Simulation summary

PBE0@PBE predicts that CdHg3Br8 (No. 111) ((001) in-plane biaxial strain of -1%) has a calculated VBM–CBM gap of 3.36 eV.
DFT (PBEsol) predicts that Au4C3 (No. 166) has a mean atomic volume of 14.1 Å³/atom.
r2SCAN meta-GGA gives ZrSn3S8 (No. 166) ((0001) in-plane biaxial strain of -0.75%) an electron band mass of 0.45 m0.
DFT-LDA gives cubic NaTaO3 (No. 221) (at 16 gigapascals) (remark: doubtful) a harmonic mean of the directional hole effective masses of 1.520 m0.
BLYP predicts that CaCu5 (No. 191) has a DOS within ~0.2 eV of EF of 0.405 states/eV per atom.
PET-MAD-S 1.6 (machine-learned potential) predicts that Sn2HgSeTe2 (No. 164) ((0001) in-plane biaxial strain of -0.5%) has a mean atomic volume of 29.2 Å³/atom.
LAK gives La2FeAlO6 (Fm-3m) (remark: doubtful: the cell isn't fully relaxed) a mean atomic volume of 11.4 Å³/atom.
DFT (PBE) gives an ultrathin sheet of HfMoS4 a mean nearest-neighbour distance of 2.458 Å, a z_max − z_min of the atomic positions of 3.164 Å, an a of 3.328 Å, a lattice parameter b of 5.894 Å and an average of the 6 shortest interatomic distances from the Hf site of 2.542 Å.
DFT (PBEsol) predicts that HfN (No. 194) has a DOS within ~0.2 eV of EF of 0.253 states/eV per atom and an avg. Fermi velocity vF of 5.175 10⁵ m/s.
DFT (PBE) gives NbAl3 (I4/mmm) a DOS within ~0.2 eV of EF of 0.353 states/eV per atom.
revPBE gives Pt3Au (No. 221) a calculated VBM–CBM gap of 0.00 eV.
PET-OMat-S (machine-learned potential) predicts that TiVC (No. 156) has a C44 of 36.31 GPa, a VRH Poisson's ratio of 0.346, a longitudinal wave velocity of the polycrystalline aggregate of 7.039 km/s, a transverse acoustic velocity vT in polycrystalline form of 3.419 km/s and an elastic Debye temperature θD of 499.9 K.
DFT (PBEsol) predicts that Ga2AlAs3 (Imm2) (+1.6% biaxial strain in the (001) plane, other dimensions held) has an E(ε) − E(0) of 5.627 meV/atom and a mean biaxial stress (tension positive) of 2.407 GPa.
PET-OMat-S (machine-learned potential) gives MoTi2VO8 (No. 35) a frequency of the lowest Γ-point optical mode (negative values denote imaginary frequencies) of -115.9 1/cm.
DFT (PBE) predicts that Sr7CaTi8O24 (No. 221) (biaxially strained by +1% in the (111) plane, cell otherwise fixed) has a calculated VBM–CBM gap of 1.75 eV.
r²SCAN+rVV10 predicts that MoVTe2Se2 (No. 156) has a magnetic moment of 0.16 μB/atom.
PBEsol+D3(BJ) gives AlB3N4 (No. 44) (at 1 gigapascals) an electron band mass of 0.60 m0.
DFT (PBE) predicts that LiBiO3 (No. 167) has a formation energy per atom of -1.18 eV atom⁻¹.
DFT (PBEsol) gives Li4AgF5 (C2/m) (+0.75% biaxial strain in the (001) plane) a mean atomic volume of 9.8 Å³/atom.
r2SCAN meta-GGA gives GaAlN2 (C2/m) a mean atomic volume of 10.4 Å³/atom.
PET-OMat-S (machine-learned potential) predicts that Mn2Co4GeSb (No. 166) ((0001) in-plane biaxial strain of -3%) has an E(ε) − E(0) of 26.74 meV/atom and a mean biaxial stress (tension positive) of -11.62 GPa.
r2SCAN meta-GGA gives fcc Cu (+3% uniaxial deformation along [111], cell otherwise fixed) a Fermi-level density of states of 0.288 states/eV per atom, an avg. Fermi velocity vF of 11.45 10⁵ m/s, an E(ε) − E(0) of 7.954 meV/atom and a uniaxial stress (+ tensile, − compressive) of 7.143 GPa.
DFT (PBE) gives TiCo2Al (No. 123) (biaxially strained by +2% in the (001) plane, cell otherwise fixed) a magnetic moment of 0.26 μB/atom. As measured, unstrained TiCo2Al (L2_1, Fm-3m) has a saturation moment per atom of 0.175 μB.
DFT (PBE) predicts that HfSnS2Se2 (No. 156) has an electron band mass of 0.42 m0.